Calculations on a (010) slab of monoclinic Sr₂La₃In₂TaO₁₂ in P2₁/c with r2SCAN meta-GGA yield a specific surface energy of 1.03 J/m².

With r2SCAN meta-GGA, we obtain for orthorhombic WPt₃ in Pmmn a modulus of elasticity in shear of 112 GPa and a modulus of elasticity of 300 GPa.

With r2SCAN meta-GGA, we obtain for a (021) slab of monoclinic Cu₄ZnSi₂S₇ in Cc (remark: may be polar) a specific surface energy of 0.51 J/m².

With the study of doping limits (r2SCAN+rVV10, against HSE06's band edges), we obtain for hexagonal Ca₂SeS in P6₃/mmc an E_pin(p-type) − E_VBM of -0.61 eV, an n-type Fermi-level pinning position below the conduction band edge of -1.03 eV and a higher of the two doping limits, each measured into the gap from its band edge of -0.61 eV.

Calculations on ScClF2 in P4/mmm with HSE06+D3 yield a computed smallest direct band-gap energy Eg,dir of 5.90 eV, a volumetric mass density of 2.27 g cm⁻³ and an energy relative to the most stable decomposition products of 17 meV atom⁻¹.

With r2SCAN+rVV10, we obtain for rhombohedral perovskite mercury titanate in R3c a modulus of elasticity in shear of 69 GPa and a modulus of elasticity of 181 GPa.

With DD-RSH-CAM with spin-orbit coupling, we obtain for orthorhombic sodium lanthanum titanate in Cmmm a computed minimum direct energy gap less the fundamental gap with the dielectric-dependent range-separated hybrid DD-RSH-CAM of 0.02 eV.

Calculations on a (112̄) slab of monoclinic Y₂C₂Sb in C2/m with r2SCAN+rVV10 yield a specific surface energy of 0.71 J/m².

Calculations on the (10-1) surface of Al3VO6 in P-1 with r2SCAN+U yield a specific surface energy of 1.71 J/m².

With r2SCAN+rVV10, we obtain for tetragonal BaSr₂La₃Te₆ in P4̄m2 a bulk modulus of 47 GPa.

With r2SCAN meta-GGA, we obtain for monoclinic EuZn₇V₁₆O₄₈ in C2/m a mean atomic volume of 11.3 Å3/atom.

Calculations on monoclinic Cd₂AlTaO₆ in P2₁/c with an optimally tuned hybrid with spin-orbit coupling yield a computed bandgap energy of 4.64 eV.